r2SCAN run on In-Zn-O in the amorphous phase (In:Zn at. ratio 1:2), Zn atom (bonded to 4 O and 1 H; to 5 O without the defect; 1.98 Å from the defect) at an O vacancy holding one H (charge -1; as H on metal; the missing O was bonded to 1 In and 2 Zn; nearest metals Zn at 1.8 Å, Zn at 2.0 Å, In at 2.2 Å, In at 3.2 Å and Zn at 3.3 Å) (remark: such values missed their lab check; a learned potential made the glass; it may ionize in a larger cell; metals trap two of the electrons, and in HSE06 such forms are almost never as stable as charge +1) finished: nuclear quadrupole coupling constant C_Q of ⁶⁷Zn = -10.0 MHz, electric field gradient asymmetry parameter = 0.36
LAK on r2SCAN geometries run on amorphous In-Ga-Zn-O (In:Ga:Zn = 5:1:6), Zn atom (bonded to 4 O; 3.76 Å from the defect) at interstitial H (charge -1; as H on metal; nearest metals Zn at 1.7 Å, Zn at 1.7 Å, Ga at 2.8 Å, Zn at 3.0 Å and In at 3.1 Å) (remark: such values missed their lab check; a learned potential made the glass; usually not the lowest form at this charge) finished: nuclear quadrupole coupling constant C_Q of ⁶⁷Zn = 25.7 MHz
r2SCAN run on amorphous InGaZnO4 (cooled at 3 K/ps), Zn atom (bonded to 4 O at 1.97 to 1.99 Å), defect-free, quenched sample 8 (remark: such values missed their lab check; a learned potential made the glass) finished: nuclear quadrupole coupling constant C_Q of ⁶⁷Zn = -16.7 MHz, electric field gradient asymmetry parameter = 0.47
HSE06 on r2SCAN geometries run on amorphous In-Ga-Zn-O (In:Ga:Zn = 2:1:1), Zn atom (with a share of the trapped electrons; neighbours O at 1.94 and 2.07 Å; H at 1.77 Å; nearest metal In at 2.56 Å; 1.47 Å from the defect) at an O vacancy holding one H (charge -1; as H on metal; the missing O was bonded to 2 In and 2 Zn; nearest metals Zn at 1.5 Å, Zn at 2.1 Å, In at 2.5 Å, In at 2.5 Å and In at 2.9 Å) (remark: such values missed their lab check; a learned potential made the glass; it may ionize in a larger cell; metals trap two of the electrons, and in HSE06 such forms are almost never as stable as charge +1; includes a lasting rearrangement of the glass) finished: nuclear quadrupole coupling constant C_Q of ⁶⁷Zn = -22.3 MHz, electric field gradient asymmetry parameter = 0.31
r2SCAN run on amorphous In-Zn oxide (In:Zn = 1:5), Zn atom (bonded to 4 O; 3.29 Å from the defect) at interstitial H (charge -1; as a hydroxyl; nearest metals Zn at 2.4 Å, Zn at 2.5 Å, Zn at 2.5 Å, Zn at 2.6 Å and Zn at 2.7 Å) (remark: such values missed their lab check; a learned potential made the glass; metals trap two of the electrons, and in HSE06 such forms are almost never as stable as charge +1; includes a lasting rearrangement of the glass) finished: nuclear quadrupole coupling constant C_Q of ⁶⁷Zn = 13.2 MHz, electric field gradient asymmetry parameter = 0.85
r2SCAN run on amorphous In-Ga-Zn oxide (In:Ga:Zn = 4:1:1), Zn atom (bonded to 4 O; 2.96 Å from the defect) at an O vacancy holding one H (charge +1; as H on metal; the missing O was bonded to 3 In and 1 Zn; nearest metals In at 2.0 Å, In at 2.2 Å, Zn at 2.3 Å, In at 2.4 Å and Zn at 3.2 Å) (remark: such values missed their lab check; a learned potential made the glass) finished: nuclear quadrupole coupling constant C_Q of ⁶⁷Zn = -14.9 MHz, electric field gradient asymmetry parameter = 0.74
HSE06 on r2SCAN geometries run on amorphous In-Ga-Zn oxide (In:Ga:Zn = 2:1:3), Zn atom (bonded to 4 O and 1 H; to 5 O without the defect; 2.01 Å from the defect) at an O vacancy holding one H (charge +1; as H on metal; the missing O was bonded to 1 In, 2 Ga and 1 Zn; nearest metals Ga at 1.8 Å, Zn at 2.0 Å, Ga at 2.3 Å, In at 2.6 Å and In at 3.3 Å) (remark: such values missed their lab check; a learned potential made the glass) finished: nuclear quadrupole coupling constant C_Q of ⁶⁷Zn = 16.7 MHz
LAK on r2SCAN geometries run on Ga-Zn-O in the amorphous phase (Ga:Zn at. ratio 1:5), Zn atom (bonded to 4 O; 3.99 Å from the defect) at an O vacancy holding one H (charge +1; as H on metal; the missing O was bonded to 2 Ga and 1 Zn; nearest metals Ga at 1.7 Å, Zn at 1.8 Å, Ga at 3.0 Å, Zn at 3.5 Å and Zn at 3.5 Å) (remark: such values missed their lab check; a learned potential made the glass; includes a lasting rearrangement of the glass) finished: nuclear quadrupole coupling constant C_Q of ⁶⁷Zn = 16.6 MHz
r2SCAN run on In-Zn-O in the amorphous phase (In:Zn at. ratio 1:3), Zn atom (bonded to 5 O; to 3 O without the defect; 3.49 Å from the defect) at interstitial H (charge -1; as H on metal; nearest metals Zn at 1.7 Å, Zn at 1.7 Å, In at 2.6 Å, Zn at 2.8 Å and Zn at 3.0 Å) (remark: such values missed their lab check; a learned potential made the glass; usually not the lowest form at this charge; includes a lasting rearrangement of the glass) finished: nuclear quadrupole coupling constant C_Q of ⁶⁷Zn = 15.2 MHz, electric field gradient asymmetry parameter = 0.87
r2SCAN with semicore states run on amorphous In-Ga-Zn-O (In:Ga:Zn = 2:1:2), Zn atom (bonded to 5 O at 1.95 to 2.36 Å), non-defective cell, melt-quench realization 3 (remark: such values missed their lab check; a learned potential made the glass; the sign means little, as η is near 1) finished: nuclear quadrupole coupling constant C_Q of ⁶⁷Zn = 22.2 MHz
LAK on r2SCAN geometries run on amorphous In-Ga-Zn-O (In:Ga:Zn = 1:1:2), Zn atom (bonded to 4 O; 3.53 Å from the defect) at an O vacancy holding one H (charge -1; as H on metal; the missing O was bonded to 2 In and 2 Zn; nearest metals Zn at 1.6 Å, In at 1.9 Å, Zn at 2.3 Å, In at 2.8 Å and Zn at 3.5 Å) (remark: such values missed their lab check; a learned potential made the glass; metals trap two of the electrons, and in HSE06 such forms are almost never as stable as charge +1) finished: nuclear quadrupole coupling constant C_Q of ⁶⁷Zn = 27.5 MHz
LAK on r2SCAN geometries run on amorphous In-Ga-Zn-O (In:Ga:Zn = 1:3:6), Zn atom (with a share of the trapped electrons; neighbours O at 1.89 and 1.97 Å; nearest metal Ga at 2.37 Å; 2.52 Å from the defect) at an O vacancy holding one H (charge -1; as H on metal; the missing O was bonded to 2 Ga and 1 Zn; nearest metals Ga at 1.8 Å, Zn at 2.0 Å, Ga at 2.4 Å, Zn at 2.5 Å and Zn at 3.1 Å) (remark: such values missed their lab check; a learned potential made the glass; it may ionize in a larger cell; metals trap two of the electrons, and in HSE06 such forms are almost never as stable as charge +1) finished: nuclear quadrupole coupling constant C_Q of ⁶⁷Zn = 50.5 MHz, electric field gradient asymmetry parameter = 0.39
HSE06 on r2SCAN geometries run on amorphous In-Ga-Zn oxide (In:Ga:Zn = 3:1:2), Zn atom (bonded to 4 O; 3.62 Å from the defect) at interstitial H (charge +1; as a hydroxyl; nearest metals Zn at 2.4 Å, In at 2.7 Å, In at 2.7 Å, In at 2.7 Å and Ga at 3.4 Å) (remark: such values missed their lab check; a learned potential made the glass) finished: nuclear quadrupole coupling constant C_Q of ⁶⁷Zn = 20.2 MHz
LAK on r2SCAN geometries run on amorphous In-Ga-Zn-O (In:Ga:Zn = 1:1:4), Zn atom (bonded to 5 O at 1.89 to 2.36 Å), non-defective cell, melt-quench realization 1 (remark: such values missed their lab check; a learned potential made the glass; the sign means little, as η is near 1) finished: nuclear quadrupole coupling constant C_Q of ⁶⁷Zn = -30.8 MHz
HSE06 on r2SCAN geometries run on amorphous In-Ga-Zn-O (In:Ga:Zn = 1:3:2), Zn atom (bonded to 5 O; to 4 O without the defect; 2.67 Å from the defect) at interstitial H (charge -1; as a hydroxyl; nearest metals Ga at 2.4 Å, Zn at 2.7 Å, Ga at 2.9 Å, In at 3.1 Å and In at 3.2 Å) (remark: such values missed their lab check; a learned potential made the glass; metals trap two of the electrons, and in HSE06 such forms are almost never as stable as charge +1; includes a lasting rearrangement of the glass) finished: nuclear quadrupole coupling constant C_Q of ⁶⁷Zn = 19.7 MHz
HSE06 on r2SCAN geometries run on amorphous In-Ga-Zn oxide (In:Ga:Zn = 5:1:3), Zn atom (bonded to 4 O; 2.64 Å from the defect) at interstitial H (charge -1; as a hydroxyl; nearest metals Zn at 2.4 Å, In at 2.6 Å, Zn at 2.6 Å, In at 2.7 Å and Zn at 2.9 Å) (remark: such values missed their lab check; a learned potential made the glass; it may ionize in a larger cell; metals trap two of the electrons, and in HSE06 such forms are almost never as stable as charge +1; includes a lasting rearrangement of the glass) finished: nuclear quadrupole coupling constant C_Q of ⁶⁷Zn = 16.0 MHz
HSE06 on r2SCAN geometries run on amorphous In-Ga-Zn-O (In:Ga:Zn = 2:3:1), Zn atom (bonded to 4 O; 3.45 Å from the defect) at an O vacancy (charge +2; the missing O was bonded to 2 Ga and 1 Zn; nearest metals Zn at 1.6 Å, Ga at 2.4 Å, Ga at 2.7 Å, Zn at 3.5 Å and Ga at 3.5 Å) (remark: such values missed their lab check; a learned potential made the glass; the sign means little, as η is near 1) finished: nuclear quadrupole coupling constant C_Q of ⁶⁷Zn = 22.7 MHz
r2SCAN with semicore states run on Ga-Zn-O in the amorphous phase (Ga:Zn at. ratio 1:2), Zn atom (bonded to 4 O at 1.91 to 2.06 Å), non-defective cell, melt-quench realization 1 (remark: such values missed their lab check; a learned potential made the glass) finished: nuclear quadrupole coupling constant C_Q of ⁶⁷Zn = 23.9 MHz
r2SCAN run on In-Zn-O in the amorphous phase (In:Zn at. ratio 2:1), Zn atom (bonded to 5 O at 1.93 to 2.30 Å), non-defective cell, melt-quench realization 1 (remark: such values missed their lab check; a learned potential made the glass) finished: nuclear quadrupole coupling constant C_Q of ⁶⁷Zn = 23.8 MHz, electric field gradient asymmetry parameter = 0.86
HSE06 on r2SCAN geometries run on amorphous In-Ga-Zn-O (In:Ga:Zn = 4:2:3), Zn atom (neighbours O at 1.87, 1.90, 1.96 and 2.28 Å; nearest metal Zn at 3.01 Å; 2.19 Å from the defect) at an O vacancy (charge +2; the missing O was bonded to 1 In, 1 Ga and 1 Zn; nearest metals Zn at 2.2 Å, In at 2.2 Å, Ga at 2.3 Å, Zn at 3.3 Å and In at 3.4 Å) (remark: such values missed their lab check; a learned potential made the glass) finished: nuclear quadrupole coupling constant C_Q of ⁶⁷Zn = 42.5 MHz, electric field gradient asymmetry parameter = 0.53
r2SCAN run on Ga-Zn-O in the amorphous phase (Ga:Zn at. ratio 5:1), Zn atom (bonded to 4 O; 3.41 Å from the defect) at interstitial H (charge -1; as a hydroxyl; nearest metals Ga at 2.3 Å, Ga at 2.4 Å, Ga at 2.4 Å, Ga at 2.9 Å and Ga at 3.0 Å) (remark: such values missed their lab check; a learned potential made the glass; metals trap two of the electrons, and in HSE06 such forms are almost never as stable as charge +1) finished: nuclear quadrupole coupling constant C_Q of ⁶⁷Zn = -17.3 MHz, electric field gradient asymmetry parameter = 0.44